{"formula": "the reaction Mo((CH3)3CN)2(N(CH3)2)2(g) + Si2Cl6(g) + 4 H2(g) → MoSi2(s) + 2 CH3C(CH2)CH3(g) + 2 CH3NCH2(g) + 6 HCl(g) + 2 NH3(g)", "xc": "rev-vdW-DF2", "remark": "this method missed its lab check, putting depositions too far uphill", "electronic energy of reaction [eV]": 5.22, "Gibbs reaction energy at 200 °C, all gases at 1 bar each [eV]": 0.51, "Gibbs reaction energy at 300 °C, all gases at 1 bar each [eV]": -0.43, "Gibbs reaction energy at 400 °C, all gases at 1 bar each [eV]": -1.37}
{"formula": "gas-to-solid reaction forming one Mo(s) from MoCl5(g) and 5/2 H2O(g), with 5/4 O2(g) and 5 HCl(g) as by-products", "xc": "RPBE//rev-vdW-DF2", "remark": "this method missed its lab check, putting depositions too far uphill", "electronic energy of reaction [eV]": 6.39, "Gibbs reaction energy at 200 °C, all gases at 1 bar each [eV]": 4.29, "Gibbs reaction energy at 300 °C, all gases at 1 bar each [eV]": 3.95, "Gibbs reaction energy at 400 °C, all gases at 1 bar each [eV]": 3.61}
{"formula": "reaction Ni(EtCp)2(g) + 3 Al(N(CH3)2)3(g) → NiAl3(s) + 2 cyclo[C(CHCH3)CHCHCHCH](g) + 9 CH3NCH2(g) + 11/2 H2(g)", "xc": "r2SCAN+rVV10//rev-vdW-DF2", "remark": "this method missed its lab check, putting depositions too far uphill", "electronic energy of reaction [eV]": 14.69, "Gibbs reaction energy at 200 °C, all gases at 1 bar each [eV]": 3.89, "Gibbs reaction energy at 300 °C, all gases at 1 bar each [eV]": 2.03, "Gibbs reaction energy at 400 °C, all gases at 1 bar each [eV]": 0.15}
{"formula": "reaction of gaseous TiF4 with 12 SiH2Cl2(g) to give solid TiSi2, 8 SiHCl3(g), 2 SiF2(g) and 8 H2(g)", "xc": "optB88-vdW//rev-vdW-DF2", "remark": "this method missed its lab check, putting depositions too far uphill", "electronic energy of reaction [eV]": 1.68, "Gibbs reaction energy at 200 °C, all gases at 1 bar each [eV]": -0.95, "Gibbs reaction energy at 300 °C, all gases at 1 bar each [eV]": -1.41, "Gibbs reaction energy at 400 °C, all gases at 1 bar each [eV]": -1.89}